1. ZrO₂ with the tetragonal P42/nmc structure, clamped to the polar phase's (101) plane at -3% biaxial strain, in its own lowest orientation: HSE06 on r2SCAN+rVV10 geometries (remark: not checked against measurements) calculated band gap 5.7 eV
2. wurtzite AlN with La on 16.7% of the cation sites, (0001) film at +1% biaxial strain, one quasi-random Al40La8N48 cell, uniform polarization reversal through the layered hexagonal structure: HSE06 on r2SCAN+rVV10 geometries calculated band gap (at the transition state) 3.2 eV
3. anatase TiO2 with 1 Be for Ti and 2 Ta for Ti in 8 formula units, lowest arrangement found, stress-free, space group P1: DD-PBE0 on r2SCAN+rVV10 geometries (remark: not checked against measurements) calculated band gap 3.8 eV
4. wurtzite-type GaN with dysprosium substituted on 25% of the cation sites, stress-free, one quasi-random Ga36Dy12N48 cell, uniform polarization reversal through the layered hexagonal structure: HSE06 on r2SCAN+rVV10 geometries (remark: 4f levels left out) calculated band gap (at the transition state) 2.2 eV
5. polar orthorhombic Hf₀.₅Zr₀.₅O₂ (space group 29) with cation-site Dy at 18.8% and compensating O vacancies on 4.69% of the O sublattice, stress-free, one quasi-random Hf13Zr13Dy6O61 cell: HSE06 on r2SCAN+rVV10 geometries (remark: not checked against measurements; the polar phase is strongly distorted; a more distorted form of the stress-free polar phase is lower; 4f levels left out) calculated band gap (counting any defect levels) 5.3 eV
6. polar orthorhombic ZrO₂ (space group 29) with cation-site Er at 6.25% and compensating O vacancies on 1.56% of the O sublattice, (111) film at -2% biaxial strain, one quasi-random Zr30Er2O63 cell: r2SCAN+rVV10 (remark: not checked against measurements; 4f levels left out) calculated band gap (counting any defect levels) 3.7 eV
7. van der Waals stack of 4 WSe₂ monolayers in AbA/CaC/BcB/CbC registry, sites lettered from the bottom, anions in capitals: r2SCAN+rVV10 (remark: not checked against measurements) calculated band gap 1.3 eV
8. antipolar Pbca-ZrO₂ with 6.25% of the host cations replaced by yttrium and 1.56% of the oxygen sites left vacant to compensate, clamped to the polar phase's (001) plane at -1% biaxial strain, in its own lowest orientation, one quasi-random Zr30Y2O63 cell: HSE06 on r2SCAN+rVV10 geometries (remark: not checked against measurements) calculated band gap (counting any defect levels) 4.9 eV
9. rock salt ZnO with Mg on 50% of the cation sites, stress-free, one quasi-random Zn24Mg24O48 cell: GGA-PBEsol (remark: the same calculation in HSE06 missed its lab check) calculated band gap (counting any defect levels) 2.0 eV
10. monoclinic (P21/c) Hf0.5Zr0.5O2 with Y on 12.5% of the cation sites and compensating vacancies on 3.12% of the O sites, clamped to the polar phase's (111) plane at +2% biaxial strain, in its own lowest orientation, one quasi-random Hf14Zr14Y4O62 cell: r²SCAN (remark: not checked against measurements) calculated band gap (counting any defect levels) 4.1 eV
11. P42/nmc tetragonal ZrO₂, Al on 6.25% of cation sites, compensating O vacancies on 1.56% of O sites, clamped to the polar phase's (111) plane at -2% biaxial strain, in its own lowest orientation, one quasi-random Zr30Al2O63 cell: r2SCAN+rVV10 (remark: not checked against measurements) calculated band gap (counting any defect levels) 4.3 eV
12. polar orthorhombic (Pca21) ZrO2 with Sr on 3.12% of the cation sites and compensating vacancies on 1.56% of the O sites, (001) film at -3% biaxial strain, one quasi-random Zr31SrO63 cell, uniform polarization reversal with oxygen crossing the cation planes, through Pbcm: HSE06 on r2SCAN+rVV10 geometries calculated band gap (at the transition state) 4.8 eV